{"formula": "InSb (F-43m) with Sn replacing 1.56% of the In atoms (2.3×10²⁰ cm⁻³)", "case": "regular array of uncharged dopant atoms, r2SCAN+rVV10-optimized cell of the undoped host, spin-orbit effects omitted", "xc": "LAK on r2SCAN geometries", "remark": "the same calculation in HSE06 missed its lab check", "calculated energy gap change due to doping, between the band edges of host character [eV]": -0.048}